Task: estimate the HSE06 on r²SCAN geometries result for an In atom (bonded to 5 O and 1 H; to 5 O without the defect; 1.90 Å from the defect) at interstitial H (charge -1; as H on metal; nearest metals In at 1.8 Å, In at 1.9 Å, Zn at 2.7 Å, Zn at 3.4 Å and In at 3.4 Å) in amorphous 5:1:3 indium-gallium-zinc oxide (remark: such values missed their lab check, which had only other elements; a learned potential made the glass; usually not the lowest form at this charge; includes a lasting rearrangement of the glass).
Answer: quadrupole coupling C_Q of ¹¹⁵In -201 MHz

Task: estimate the HSE result for W on In's site in zinc-blende InAs (F-43m) (charge +1, 2 unpaired electrons).
Answer: distance from W to As (the 4 nearest As) 2.47 Å and stretching force constant between W and As (the 4 nearest As) 8.4 eV/Å²

Q: What does PBEsol on HSE06 geometries give for As on O's site in bixbyite In2O3 (Ia-3) (charge +2, spin 1/2, about C1 symmetry, nucleus: In with 6 O at 2.10 to 2.24 Å, 3.27 Å from the atom with the most spin) (remark: this charge is never the stable one)?
A: The quadrupole coupling eQVzz/h of ¹¹⁵In is 169 MHz and the net spin on the atom (in its Voronoi cell) is 0.003 electrons.

Task: estimate the PBEsol with a finer k-mesh on r²SCAN+rVV10 geometries result for a shorted MIM capacitor with a wurtzite Al$_{0.67}$Sc$_{0.33}$N(0001) dielectric and Pt(111) electrodes (8 cation planes thick, ordered alloy with zigzag chains of the rarer cation, fcc Pt strained to fit the film, abrupt single-domain model, polarized from bottom to top, with one added H atom in the layer of cation plane 7 from the bottom, one per 55 Å², neutral cell) (remark: not checked against measurements).
Answer: formation energy of the added H (relative to H2 at 0 K, uncorrected) 0.13 eV

Task: estimate the GGA-PBEsol result for single-layer α-In$_2$Se$_3$-structured Ga$_2$S$_2$Se with atomic planes S/Ga/Se/Ga/S from the bottom up (in a form with sixfold metals and the middle anion off-centre, on the polar form's lattice) (remark: not checked against measurements).
Answer: energy relative to the polar form 67.91 meV per 5-atom cell

Task: estimate the DD-PBE0 on HSE06 geometries result for a nearest-neighbor Al$_{\mathrm{B}}$–Al$_{\mathrm{B}}$ pair in h-BN (P6$_3$/mmc) (at the measured lattice, charge +1, spin 1/2, about C2 symmetry, nucleus: Al with 4 N at 1.75 to 2.02 Å, part of the defect, 1.8 Å from the atom with the most spin, mean of 2 alike) (remark: the isotropic part lacks core polarization).
Answer: isotropic ²⁷Al hyperfine coupling a -36.8 MHz and axial ²⁷Al hyperfine coupling b (A∥ = a + 2b) 3.03 MHz

Task: estimate the ωB97X-D3(BJ) result for the transition state of the gas-phase protolysis PtF6 + HCl → PtClF5 + HF (triplet path, step 1 of 2).
Answer: magnitude of the imaginary frequency 203 cm-1, total Hirshfeld charge on the first reactant's atoms -0.13 e and net spin population on the first reactant's atoms 1.82

Task: estimate the optB88-vdW on rev-vdW-DF2 geometries result for an ordered monolayer of the carboxylic acid C12H22O2 (R-COOH → RCOO* + ½ H2, R = undec-10-enyl) on bare NiAl(110) (4.33 molecules per nm², 1 per cell) (remark: not checked against measurements).
Answer: reaction energy per molecule (from the uncoated surface and the gas, negative if favourable) -2.87 eV